Calculated properties

pyrochlore-type indium pyrosilicate, (001) in-plane biaxial strain of +2%, no out-of-plane cell relaxation; DFT (r2SCAN) (remark: doubtful); harmonic average of the effective mass of holes over crystal directions 1.640 mₑ